Computed values

Crystal & Space group & Functional & Calculated VBM–CBM gap [eV] \\
\hline
Ag5AuTe3 & C2/c & hybrid DFT (HSE06) & 0.00 \\